Computed values

1. AgCoRhF6 in P312: LDA (remark: doubtful: the gap is so narrow that the bands may be crossed or inverted) computed energy gap 0.06 eV
2. praseodymium oxysulphide in P-3m1, biaxial ε_∥ = +1.5%, (11-20) plane: PBEsol computed energy gap 0.00 eV
3. CaFeSi2O6 in C2/c, no spin: LAK computed energy gap 2.42 eV
4. Zn2Sb2O7 in C2/m, +2.4% axial strain in the [001] direction: r2SCAN computed energy gap 2.08 eV
5. Bi3S4 in R-3m, biaxial ε_∥ = -0.8%, (0001) plane: HSE06+D3(BJ) computed energy gap 0.00 eV
6. CaPS3 in R-3, +1.5% uniaxial strain along [1-100]: HSE06+D3 computed energy gap 3.86 eV
7. silver(I) cyanide in R3m, biaxial ε_∥ = -0.5%, (11-20) plane: evGW0@r²SCAN computed energy gap 6.08 eV
8. LiAgVF6 in P312, in the NaLiVF6 lattice: PBEsol computed energy gap 0.00 eV
9. Y3TiO in Pm-3m, in the Y3ZrO lattice: LAK computed energy gap 0.00 eV
10. Cd2SeTe in P3m1, sheared by +4.5% between the [0001] and [11-20] axes: RS-DDH computed energy gap 1.06 eV
11. Ta3Nb2CrC6 in P3m1: optB86b-vdW computed energy gap 0.00 eV
12. CrPd6Au2 in C2/m: HSE06 (remark: not the ground state) computed energy gap 0.00 eV
13. Ta2Se5 in C2/c: PBEsol computed energy gap 0.00 eV
14. Y3Ni2Ag3 in P-62m, +2% biaxial strain in the (0001) plane: LDA computed energy gap 0.00 eV
15. W2SSe3 in P3m1: HSE06+D3(BJ) computed energy gap 1.42 eV
16. Mn3Sn in Fm-3m: HSE06 (remark: not the ground state) computed energy gap 0.00 eV; vs observed: Mn3Sn (P63/mmc): band gap 0 eV (a metal, no gap)
17. LiLa2AuO2S2 in P-4m2: HSE06 computed energy gap 2.44 eV
18. PtZrSnSe6 in P-31c: B3PW91 computed energy gap 1.55 eV
19. Mg3Y2O6 in R3m: HSE06 computed energy gap 3.69 eV
20. β-zirconium monosilicide, -2% axial strain in the [001] direction: HSE06 computed energy gap 0.00 eV; vs observed: unstrained ZrSi (B27, Pnma): band gap 0 eV (metallic, no gap)
21. YSc2AlN4 in Pmmm: optB88-vdW computed energy gap 0.31 eV
22. Sc4Rh8Zn2CdGa in I4/mmm: OFR2 computed energy gap 0.00 eV
23. MnP-type molybdenum monoarsenide in Pnma, sheared by +2.25% between the [001] and [010] axes: HSE06 computed energy gap 0.00 eV
24. Pt2S3Te in P-1: rMS-RPBEl computed energy gap 0.20 eV